First-principles data

formula	symmetry	system	theory	remark	result
Sc8C4S2TeSe	Imm2	-	AM05	-	density of states within about 0.4 eV of the Fermi level 0.176 states/eV per atom
Sr4CuAuAs2	P4/mmm	P4/mmm order with 67% unlike pairs	HSE06	-	calculated band gap 0.0 eV
C₂F₆Br₅SeTa	Cmc2₁	-	r2SCAN+rVV10	doubtful: it includes the strain energy of another functional's geometry	energy of formation -1.4 eV per atom
NbPt₈	I4/mmm	-	r2SCAN	-	energy of formation -0.4 eV per atom